1. WSiC2 (space group R3m), (11-20) surface, 6.2 Å film: DFT (PBE) electron affinity χ 4.6 eV